Calculated properties

Ba3ZrRu2O9 (P63/mmc, #194), Ru-site Sn (Sn_Ru), 1 of 4 replaced
functional: r2SCAN
ΔE_sub: -1.31 eV

Eu2CN2Cl2(100) surface (C2/m, #12), 9.4 Å thick film
functional: HSE12
remark: doubtful: it includes the strain energy of another functional's geometry
surface energy γ: 0.74 J/m2

Be2HgZnSe4 (Cm, #8)
functional: r2SCAN
electron band mass: 0.15 mₑ

Be4SiC3N8 (C2, #5)
functional: HSE06
density: 3.334 g/cm3
mean nearest-neighbour distance: 1.542 angstrom
length of lattice vector a: 5.397 angstrom
cell parameter along the b axis: 7.244 angstrom
lattice parameter c: 5.407 angstrom
β (conventional cell): 90.13 degrees